formula & system & functional & remark & energy separation EC − ET for the +2/0 transition between the lowest-energy sites of the two charge states [eV] \\
\hline
an O vacancy in amorphous InGaZnO4 of low density (4.75 g/cm³) & 168-atom sample no. 4 & HSE06 (relaxed in HSE06) & a learned potential made the glass; not checked against measurements; the RPA puts such levels lower in energy; corrected for the glass's own relaxation & 0.18 \\